Computed values

crystal, symmetry, method, result
HoNi5Ga7, "Imm2, orthorhombic", r²SCAN, density ρ 8.80 g/cm³; formation energy ΔEcp relative to the most competing phases 40 meV/atom; electronic DOS g(EF) 0.35 per eV per atom
HfMoZn4, "F-43m, cubic", r²SCAN, density ρ 10.07 g/cm³; formation energy ΔEcp relative to the most competing phases -26 meV/atom; cohesive energy (E_coh) 3.18 eV/atom; electronic DOS g(EF) 0.41 per eV per atom